Calculated properties

1. SrTiO$_3$ perovskite containing 1 strontium vacancy and 1 oxygen vacancy per 8 formula units, stress-free, lowest-energy arrangement identified: HSE06 on r²SCAN+rVV10 geometries (remark: not checked against measurements) energy relative to 0.875 perovskite SrTiO3 + 0.125 rutile TiO2 281.3 meV per formula unit